HfZr₂N₃ [P-3m1] / r2SCAN / calculated electronic band gap 0.00 eV
Sr₃Pd₂Zn₂P₄ [P-3m1] / r2SCAN / calculated electronic band gap 0.00 eV
Bi₂Te₂Se [R-3m] / HSE06+D3 / calculated electronic band gap 0.39 eV; vs measured: band gap = 0.3 eV (n-type)
CsAg₃Se₂ [C2/m] / r²SCANh / calculated electronic band gap 1.04 eV
D8m pentamolybdenum trisilicide / r²SCAN+rVV10 / calculated electronic band gap 0.00 eV; vs measured: band gap = 0 eV (metallic, no gap)
BiCdSe₂Br [Pnma] / HSE06+D3 / calculated electronic band gap 2.27 eV
ZrSb [Cmcm] / vdW-DF3-opt2 / calculated electronic band gap 0.00 eV
RhV₂S₄ [C2/m] / HSE06 / calculated electronic band gap 0.00 eV
ScNi4As2 [P42/mnm] / r2SCAN / calculated electronic band gap 0.00 eV
CuGaCl4 [P-42c] / HSE06 / calculated electronic band gap 3.79 eV
MgZnS₂ [Pna2₁] / HSE06 / calculated electronic band gap 3.97 eV
Hf₂TiO₆ [C2/c] / HSE06 / calculated electronic band gap 4.86 eV
CaPb₂O₃ [Pnma] / HSE06 / calculated electronic band gap 2.50 eV
neodymium metaphosphate [C222₁] / HSE06 (remark: 4f levels left out) / calculated electronic band gap 7.54 eV
karrooite (MgTi2O5) [Cmcm] / DD-RSH-CAM / calculated electronic band gap 6.02 eV; vs measured: band gap = 3.4 eV (pseudobrookite)
CaCu₂O₄ [I4₁/a] / HSE06 / calculated electronic band gap 2.31 eV